Computed values

According to r2SCAN, Na2EuP4O12 [P4/nbm, tetragonal] has a per-atom electron population of the occupied Eu(5d) states of 0.8, a normalized first moment of the occupied Eu 5d projected density of states about the VBM of -8.59 eV, a per-atom electron population of the occupied Eu(4f) states of 7.0, a normalized first moment of the occupied Eu 4f projected density of states about the VBM of -0.08 eV, a per-atom electron population of the occupied P(3p) states of 0.8 and a normalized first moment of the occupied P 3p projected density of states about the VBM of -9.59 eV.
At the r2SCAN level, CaYCu2 [Amm2, orthorhombic] shows a (ρλ)_max (worst transport axis) of 26.1 ×10⁻¹⁶ Ω m².
According to r2SCAN, Y2PtGe [P21/m, monoclinic] has an elastic stiffness C44 of 64.1 GPa, an elastic stiffness C55 of 42.6 GPa, an elastic stiffness C66 of 65.4 GPa, an elastic stiffness C15 of 12.3 GPa, an elastic stiffness C25 of -4.4 GPa and an elastic stiffness C35 of -8.1 GPa.
At the r2SCAN level, Sc8As3Te4S [R-3m] shows an E_form of -1.55 eV per atom.
According to r2SCAN, TiV4Cr [P4/mmm, tetragonal] has a theoretical band-gap energy of 0.00 eV.
According to r2SCAN, Cu2Au3 [I4/mmm] has a DOS at the Fermi level of 0.28 per eV per atom.
According to r2SCAN, MgRh4Zn2Si [P4/mmm, tetragonal] has a bulk modulus B of 190 GPa.
According to r2SCAN, MnRh4Zn2Sn [P4/mmm] has an average Bader volume per Mn atom of 10.4 Å³, an average Bader volume per Rh atom of 16.9 Å³, an average Bader volume per Zn atom of 10.9 Å³ and an average Bader volume per Sn atom of 14.3 Å³.